Simulation summary

Within r2SCAN meta-GGA, the (100) surface plane of TiSi2 (Cmcm) (C49 phase with a < c < b, 15.9 Å-thick slab relaxed in a 1×1 cell, cleaved so that one atomic plane's atoms go partly to each side, 1 Ti and 1 Si per cell on top of one surface and 1 Ti and 3 Si per cell on the other, surface with 1 Ti and 3 Si per cell on top, Si atom at a depth of 1.02 Å from the outermost atom) (remark: r2SCAN probably overstates the clean faces' magnetism) is found to have an outward displacement from the ideal bulk position of -0.01 angstrom, a magnitude of the lateral shift from the unrelaxed bulk position of 0.45 angstrom, a q_Bader of -0.60 e, a nearest-neighbour Si-Si distance of 2.312 angstrom and an atomic moment μat of 0.00 Bohr magnetons.